Crystal & Case & Method & Remark & Mole fraction x at the 1 Torr vapor-pressure temperature \\
\hline
gaseous Al2(C5H10N)2H4 in the saturated vapor over solid Al2(C5H10N)2H4 (C5H10N has SMILES C1CC[N-]CC1) & molecular crystal in the P21/c structure, primitive cell of 2 formula units & r2SCAN+rVV10//rev-vdW-DF2 & the same calculation in rev-vdW-DF2 missed its lab check on differences between like compounds; melting and decomposition are ignored; a very soft mode may overstate the entropy and pressure & 1 \\